compound & space group & system & method & remark & result \\
\hline
vitreous CaMgSi$_{2}$O$_{6}$ & - & reaction Mg-O + HF → Mg-F + H-O of one molecule with one Mg-O bond, for a single typical 1.97 Å bond, target Mg 4-fold coordinated by O, leaving O attached to 1 Si and 2 Mg at 112° and 125° to the bond & PBE0-D3(BJ) on r2SCAN+rVV10 geometries & the same calculation in r2SCAN+rVV10 missed its lab check on reaction energies; a learned potential made the glass; other bonds change too; the search is unsure in glasses with a metal; the molecule falls apart with no barrier; the attacked bond doesn't fully break & reaction energy ΔE referenced to the isolated molecule and the bare glass, negative if favorable -0.25 eV \\
amorphous-phase In$_{2}$O$_{3}$ & - & In atom (neighbours O at 2.15, 2.18, 2.24 and 2.25 Å; H at 1.74 Å; nearest metal In at 3.18 Å; 1.74 Å from the defect) at two interstitial H from a split H2 (charge 0; as one H on metal and a hydroxyl; the metals nearest to either H are In at 1.7 Å, In at 2.7 Å, In at 2.8 Å, In at 2.9 Å and In at 3.2 Å) & r2SCAN ΔSCF & not checked against measurements; a learned potential made the glass; includes a lasting rearrangement of the glass & In 3d core-level binding energy shift relative to the In average in the defect-free film 0.17 eV \\
alpha-quartz silica & P3$_{2}$21 & (Hf$_{Si}$ + N$_{O}$) complex, charge +2, spin 1/2, about C1 symmetry, nucleus: Si with 4 O at 1.58 to 1.74 Å, 2.74 Å from the atom with the most spin & PBEsol on HSE06 geometries & the isotropic part lacks core polarization & ²⁹Si isotropic hf coupling (A$_{xx}$ + A$_{yy}$ + A$_{zz}$)/3 6.38 MHz; ²⁹Si dipolar hyperfine coupling T (A∥ = a$_{iso}$ + 2T) -1.07 MHz \\
reaction Ir(hfac)(CO)2(g) + 1/2 BH3(g) → Ir(s) + 1/2 BH2OC(CF3)(CHC(CF3)(O))(g) + 1/2 Hhfac(g) + 2 CO(g) & - & Hhfac: hexafluoroacetylacetone (enol), hfac: hexafluoroacetylacetonate & CCSD(T) with measured sublimation enthalpies & - & Δ$_{r}$H(298 K) 0.05 eV \\
AlSb (F-43m) with Zn on 3.12% of the Al sites (5.4×10²⁰ cm⁻³) & - & periodic array of neutral dopants, at the undoped r2SCAN+rVV10 lattice, no spin-orbit coupling & DFT (r2SCAN) & the same calculation in HSE06 missed its lab check & optical hole mass with E$_{F}$ shifted rigidly in the undoped host bands to give the same hole count 0.417 m_0; unscreened plasma energy E$_{p}$ for an equal density of holes in the frozen band structure of the undoped crystal 1.33 eV \\
diamond (carbon) & - & (O$_{C}$ + S$_{C}$) complex, charge +1, spin 1/2, about Cs symmetry, nucleus: C with 4 C at 1.48 to 1.55 Å, 1.48 Å from the atom with the most spin, mean of 2 alike & hybrid DFT (HSE06) & - & ¹³C Fermi contact term a -28.2 MHz; axial component b of the carbon-13 hyperfine tensor (A∥ = a + 2b) 1.30 MHz; local spin population from Voronoi analysis -0.001 electrons; spin-up minus spin-down s occupation in the atom's PAW sphere -0.004 electrons; PAW-sphere p spin population of the atom -0.017 electrons \\
SiO$_{2}$ on a 4H-SiC(1$\bar{1}$00) substrate & - & Si atom (bonded to 3 C at 1.87 to 1.99 Å; 1.9 Å from the defect's centre; 1.8 Å into the 4H-SiC from the interface) at a C vacancy (charge 0; 3.7 Å into the 4H-SiC from the interface) in a stack & PBEsol ΔSCF on HSE06 geometries & atoms' shifts narrowly missed their lab check; one small model of the interface; the frozen core made Si's shifts 12% too large in test molecules & Si 2p core-level shift (CLS) referenced to the same atom in the defect-free cell -0.57 eV; Si 2p chemical shift due to initial-state effects, relative to the same atom in the defect-free system 0.00 eV; final-state term of ΔE$_{B}$(Si 2p) relative to the same atom in the defect-free model -0.57 eV \\
gaseous Ni(CO)2(N2) & - & name: dicarbonyl(dinitrogen)nickel & ωB97M-V//ωB97X-D3(BJ) & not checked against measurements; unsure, as CCSD(T) disagrees; the double hybrid and the other functionals disagree & ionization energy without geometry relaxation 7.83 eV \\
the aqueous cleavage of the Si-O bond of Si(OH)3-OB(OH)2 (a cluster model of borosilicate glass) by water (helped by NH3) & - & 3 further explicit waters, etchant at 1 mol/L, associative path & ωB97M-V/C-PCM//B3LYP-D4 & this method missed its lab check; the change with temperature is unreliable & log10 of the pseudo-first-order Eyring rate constant per bond in s⁻¹ at 80 °C and 1 mol/L etchant 2.8 \\
a-In-Ga-O (cation ratio In:Ga = 1:2) & - & In atom (bonded to 6 O; to 5 O without the defect; 3.48 Å from the defect) at an O vacancy (charge +2; the missing O was bonded to 2 In and 2 Ga; nearest metals In at 2.0 Å, Ga at 2.3 Å, Ga at 2.4 Å, In at 2.5 Å and In at 3.5 Å) & DFT (r2SCAN) & not checked against measurements; a learned potential made the glass; without the cell's charged background, about 0.2 eV higher per unit of positive charge; with the core hole its sign may differ & ΔE$_{B}$(In 1s, initial state) with respect to the pristine-film In average 0.24 eV; initial-state In 1s core-level binding energy shift relative to the same atom in the defect-free structure -0.04 eV \\
reaction Ni(iPr-amd)2* + H* → Ni(iPr-amd)* + HiPr-amd* on Ni/Si-terminated NiSi(010) (axes b < a < c) & - & HiPr-amd: N,N'-diisopropylacetamidine, iPr-amd: N,N'-diisopropylacetamidinate & harmonic transition-state theory on optB88-vdW//rev-vdW-DF2 & the same calculation in rev-vdW-DF2 missed its lab check on barriers; the barrier may be far too high, as the path may not begin at the reactant's lowest pose; only an estimate, as no saddle converged & log₁₀(k_−1/s⁻¹), reverse step, per site with θ = 1 for each reacting adsorbate, T = 300 °C -15.7 \\
hexagonal boron nitride & - & Si$_{B}$ defect, N↑ − N↓ equivalent to 0 μB at q = +1 and 1 μB at q = 0 & DD-r2SCAN & such values missed their lab check & E(q = +1, R$_{eq}$ of q = 0) − E(q = +1, R$_{eq}$ of q = +1) 1.92 eV \\
GaN(10-10), with one NH2 on each top Ga and one H on each top N & - & band of the antisymmetric Ga-N stretch of NH bonded to three Ga (mixed with the Ga-N stretch of NH2 bonded to Ga; 11 modes per cell), 1.0 nm² cell & rev-vdW-DF2 & less sure, as it couples to atoms that were held & intensity-weighted mean harmonic frequency 567 cm^-1 \\
wurtzite zinc oxide & - & (Ag$_{Zn}$ + v$_{O}$) complex, ground-state structure at each charge state q & DD-r2SCAN & not checked against measurements & charge-state transition level (+/-) referenced to the VBM 2.03 eV; dε(+1/-1)/dP, referenced to the VBM -48 meV/GPa; pressure coefficient of the energy separation from the (+1/-1) level up to the CBM 63 meV/GPa \\
supported 2-atom Mn cluster on hydroxylated m-HfO$_{2}$($\bar{1}$11) bearing 2.3 terminal and 2.3 bridging OH groups per square nanometre & - & lowest-energy geometry found, no chemical reaction with the support & r2SCAN+rVV10 & this method missed its lab check; may include a change of the surface itself & island binding energy per atom with respect to well-separated adatoms (> 0 if bound) 0.51 eV; single-atom removal energy, referenced to an isolated adatom on the surface 1.01 eV; cohesive energy per atom of the adsorbed cluster, including its bonding to the surface, vs. free atoms (positive = bound) 1.87 eV \\
the reaction CH2CO* → CH2* + CO* on Al/Ru-terminated RuAl(110) & - & - & rev-vdW-DF2 & the saddle is mainly another motion than the bond's breaking & C–C separation in the transition state of the bond undergoing scission 1.49 angstrom; imaginary frequency of the transition state (magnitude, rigid slab) 82 cm^-1; net Bader charge of the adsorbate at the transition state -0.57 e; E$_{ZPE}$(TS) − E$_{ZPE}$(IS) -0.03 eV \\